{"formula": "Al2MnV", "sg": "F-43m", "xc": "DFT-PBEsol", "remark": "doubtful: the gap is so narrow that the bands may be inverted", "CBM effective mass [m_e]": 0.84}
{"formula": "ZnSiN2", "sg": "R-3m", "xc": "DFT-r2SCAN", "CBM effective mass [m_e]": 0.42}
{"formula": "F2LaS2Sb", "sg": "Pmn21", "xc": "r2SCAN+D3(BJ)", "CBM effective mass [m_e]": 0.60}
{"formula": "SrPbHgO2ICl", "sg": "Cm", "xc": "HISS+SOC", "CBM effective mass [m_e]": 0.72}
{"formula": "BiSeO", "sg": "I4/mmm", "xc": "DFT-HSE06", "CBM effective mass [m_e]": 0.28}
{"formula": "Ba4Se3Te", "sg": "R-3m", "xc": "r2SCAN+D4", "CBM effective mass [m_e]": 0.41}
{"formula": "LuTaO4 (lutetium tantalate)", "sg": "I-4m2", "xc": "SCAN+rVV10", "remark": "doubtful", "CBM effective mass [m_e]": 0.50}
{"formula": "HgMgO2", "sg": "R-3m", "xc": "DFT-PBEsol", "remark": "doubtful", "CBM effective mass [m_e]": 0.42}
{"formula": "MgRb2Se4Zn2", "sg": "C2/m", "xc": "r2SCAN-L", "CBM effective mass [m_e]": 0.23}
{"formula": "Al2BInSb4", "sg": "I-4", "xc": "HISS", "remark": "doubtful", "CBM effective mass [m_e]": 0.20}
{"formula": "CaFS", "sg": "C2/m", "xc": "DFT-r2SCAN", "CBM effective mass [m_e]": 1.16}
{"formula": "Rb4SSe3", "sg": "P3m1", "xc": "DFT-PBEsol", "CBM effective mass [m_e]": 0.55}